1. a-Al2O3 with an OH site density of 7.2 sites/nm², reaction MoO2Br2 → MoO2Br* + Br*, 1.11 nm² cell: r2SCAN+rVV10 (remark: one patch of a glass that a learned potential made; other bonds change too; the slab has a lower form) Bader charge of the reacting O atom at the transition state -1.68 e, Bader charge of the reacting Al atom at the transition state 2.58 e, Bader charge of the reacting Mo atom at the transition state 2.49 e, Bader charge of the reacting Br atom at the transition state -0.72 e
2. a-SiO2 with an OH site density of 4.1 sites/nm², reaction Ru(acac)2(CO)2 → Ru(acac)2(CO)* + CO (Ru(acac)2(CO)2 = bis(acetylacetonato)dicarbonylruthenium) at a full inhibitor layer of (dimethylamino)trimethylsilane (bound by SiMe3(NMe2) + H* → SiC3H9* + C2H7N; 2.8 per nm²), less one molecule per cell,, 1.45 nm² cell: r2SCAN+rVV10 (remark: an unconfirmed saddle; one patch of a glass that a learned potential made; the slab has a lower form) Bader charge of the reacting O atom at the transition state -1.47 e, Bader charge of the reacting Ru atom at the transition state 1.41 e, Bader charge of the reacting C atom at the transition state 1.18 e
3. clean copper (111) surface, reaction Hf(NO3)4 → HfN4O12* (with its ring open) at a full inhibitor layer of acetic acid (bound by AcOH → C2H3O2* + ½ H2; 6.7 per nm²), less one molecule per cell,, 1.48 nm² cell: r2SCAN+rVV10 (remark: the inhibitors move aside, over an unknown barrier) Bader charge of the reacting O atom at the transition state -0.89 e, Bader charge of the reacting N atom at the transition state 0.38 e
4. a-TiO2 with an OH site density of 4.1 sites/nm², reaction O-H* + HfCl4 → O-HfCl3* + HCl at a full inhibitor layer of acetic acid (bound by AcOH + OH* → C2H3O2* + H2O; 4.1 per nm²), less one molecule per cell,, 1.46 nm² cell: r2SCAN+rVV10 (remark: one patch of a glass that a learned potential made) Bader charge of the reacting O atom at the transition state -1.22 e, Bader charge of the reacting H atom at the transition state 0.50 e, Bader charge of the reacting Hf atom at the transition state 2.47 e, Bader charge of the reacting Cl atom at the transition state -0.58 e
5. amorphous HfO2 with 6.7 OH per nm², reaction O-H* + Ru(EtCp)2 → O-Ru(EtCp)* + EtCpH (Ru(EtCp)2 = bis(ethylcyclopentadienyl)ruthenium) at a full inhibitor layer of butylphosphonic acid (bound by BuPO3H2 + OH* → PC4H10O3* + H2O; 3.3 per nm²), less one molecule per cell,, 1.19 nm² cell: r2SCAN+rVV10 (remark: an unconfirmed saddle; one patch of a glass that a learned potential made) Bader charge of the reacting O atom at the transition state -1.25 e, Bader charge of the reacting H atom at the transition state 0.06 e, Bader charge of the reacting Ru atom at the transition state 0.81 e, Bader charge of the reacting C atom at the transition state 0.04 e
6. disordered RuO2 layer on Ru(0001), with 3.8 OH per nm² (a model of ruthenium's native oxide), reaction O-H* + HfCl4 → O-HfCl3* + HCl at a full inhibitor layer of acetylacetone (enol) (bound by Hacac + OH* → C5H7O2* + H2O; 2.5 per nm²), less one molecule per cell,, 1.57 nm² cell: r2SCAN+rVV10 (remark: an unconfirmed saddle; one patch of a glass that a learned potential made) Bader charge of the reacting O atom at the transition state -1.12 e, Bader charge of the reacting H atom at the transition state 0.36 e, Bader charge of the reacting Hf atom at the transition state 2.56 e, Bader charge of the reacting Cl atom at the transition state -0.27 e
7. a-InGaZnO4 with an OH site density of 6.9 sites/nm², reaction O-H* + Hf(NMe2)4 → O-Hf(NMe2)3* + HNMe2 (Hf(NMe2)4 = tetrakis(dimethylamido)hafnium) at a full inhibitor layer of (dimethylamino)trimethylsilane (bound by SiMe3(NMe2) + H* → SiC3H9* + C2H7N; 3.4 per nm²), 1.16 nm² cell: r2SCAN+rVV10 (remark: a surface atom is drawn up, over an unknown barrier; an unconfirmed saddle; one patch of a glass that a learned potential made; the slab has a lower form) Bader charge of the reacting O atom at the transition state -1.28 e, Bader charge of the reacting H atom at the transition state 0.55 e, Bader charge of the reacting Hf atom at the transition state 2.44 e, Bader charge of the reacting N atom at the transition state -1.23 e
8. hydroxylated monoclinic ZrO2(-111), with 4.5 bridging OH per nm², reaction Mo(CO)6 → Mo(CO)5* + CO, 1.33 nm² cell: r2SCAN+rVV10 Bader charge of the reacting O atom at the transition state -1.25 e, Bader charge of the reacting Mo atom at the transition state 1.46 e, Bader charge of the reacting C atom at the transition state 1.03 e
9. hydroxylated MgO(111), with 13.1 bridging OH per nm², etch step *Mg + *OH + HCl(g) → *Mg-Cl + H2O(g) (HCl turning OH into H2O), 0.91 nm² cell: r2SCAN+rVV10 (remark: the saddle covers only a later part of the step; the saddle may be that of another motion; charges from the smooth valence density) Bader charge of the reacting O atom at the transition state -1.31 e, Bader charge of the reacting Cl atom at the transition state -0.80 e, Bader charge of the reacting H atom at the transition state 0.65 e
10. O-covered Pt(111) (8.4 O atoms per nm² on the terrace), etch step *PtO + *O → PtO2(g) (the Pt is an adatom, and takes O from the terrace), 1.07 nm² cell: r2SCAN+rVV10 (remark: the saddle may be that of another motion) Bader charge of the reacting O atom at the transition state -0.69 e
11. Mo(110), with half a layer of O in threefold hollows (2×1), etch step *Mo + *OH + HF(g) → *Mo-F + H2O(g) (HF turning OH into H2O; once the site has reacted with 1 HF), 1.12 nm² cell: r2SCAN+rVV10 Bader charge of the reacting O atom at the transition state -1.26 e, Bader charge of the reacting F atom at the transition state -0.73 e, Bader charge of the reacting H atom at the transition state 0.69 e
12. amorphous Si3N4 film surface with NH2 and NH site densities of 4.3 and 4.3 nm⁻², respectively, reaction N-H* + benzaldehyde → N-(benzaldehyde·H)*, 1.16 nm² cell: r2SCAN+rVV10 (remark: one patch of a glass that a learned potential made; the slab has a lower form) Bader charge of the reacting O atom at the transition state -1.21 e, Bader charge of the reacting C atom at the transition state 0.90 e
13. clean ruthenium (0001) surface, reaction [C5H6O2]H* + Ru(EtCp)2 → [C5H6O2]Ru(EtCp)* + EtCpH (Ru(EtCp)2 = bis(ethylcyclopentadienyl)ruthenium) at a full inhibitor layer of acetylacetone (enol) (bound by Hacac → C5H7O2* + ½ H2; 2.5 per nm²), 1.57 nm² cell: r2SCAN+rVV10 Bader charge of the reacting O atom at the transition state -1.17 e, Bader charge of the reacting H atom at the transition state 0.45 e, Bader charge of the reacting Ru atom at the transition state 0.75 e, Bader charge of the reacting C atom at the transition state -0.19 e
14. amorphous Ta2O5 with 4.7 OH per nm², reaction Ru(tmm)(CO)3 → Ru(tmm)(CO)2* + CO (Ru(tmm)(CO)3 = tricarbonyl(trimethylenemethane)ruthenium) at a full inhibitor layer of aniline (bound by aniline + OH* → C6H6N* + H2O; 3.9 per nm²), less one molecule per cell,, 1.27 nm² cell: r2SCAN+rVV10 (remark: one patch of a glass that a learned potential made; the slab has a lower form) Bader charge of the reacting O atom at the transition state -1.21 e, Bader charge of the reacting Ru atom at the transition state 0.87 e, Bader charge of the reacting C atom at the transition state 1.11 e
15. a-Si2N2O with NH2, OH and NH surface densities of 1.7, 3.4 and 3.4 nm⁻², reaction O-H* + SiCl4 → O-SiCl3* + HCl, 1.18 nm² cell: r2SCAN+rVV10 (remark: one patch of a glass that a learned potential made; the slab has a lower form) Bader charge of the reacting O atom at the transition state -1.57 e, Bader charge of the reacting H atom at the transition state 0.65 e, Bader charge of the reacting Si atom at the transition state 3.04 e, Bader charge of the reacting Cl atom at the transition state -0.70 e
16. amorphous MoO3 with 4.1 OH/nm² (model of the native oxide on Mo), reaction O-H* + Ru(tmm)(CO)3 → O-Ru(CO)3(tmm·H)* (Ru(tmm)(CO)3 = tricarbonyl(trimethylenemethane)ruthenium), 1.46 nm² cell: r2SCAN+rVV10 (remark: one patch of a glass that a learned potential made) Bader charge of the reacting O atom at the transition state -0.93 e, Bader charge of the reacting H atom at the transition state 0.36 e, Bader charge of the reacting Ru atom at the transition state 0.94 e, Bader charge of the reacting C atom at the transition state -0.25 e